AgInSeTe [Cc], (010) surface, 8.8 Å film / HSE06 / electron affinity χ: 4.08 eV
Tl2Pb2Se3 [C2/m], (110) surface, 4.1 Å film / HSE06 / mean nearest-neighbour (NN) spacing: 2.824 Å / vertical distance between the film's topmost and bottommost nuclei: 2.343 Å / shortest interatomic distance d_min: 2.763 Å
YPTe [P21/m] / r2SCAN / volume per atom: 24.6 Å^3/atom
Nb4CoAs [P4/mcc], (101) slab, film 7.8 angstroms in thickness / vdW-DF-C09 / E_vac − EF: 3.84 eV